Formula, Symmetry, System, Functional, Thermoelectric power (TEP) at 600 K with doping of 1e+18 per cubic centimetre [μV/K], Thermoelectric power (TEP) at 600 K with doping of 1e+19 per cubic centimetre [μV/K], Thermoelectric power (TEP) at 600 K with doping of 1e+20 per cubic centimetre [μV/K], Thermoelectric power (TEP) at 600 K with doping of 1e+21 per cubic centimetre [μV/K]
K3ScV2O8, P-3m1, mobile electrons, r²SCAN + spin-orbit coupling, -711, -513, -317, -138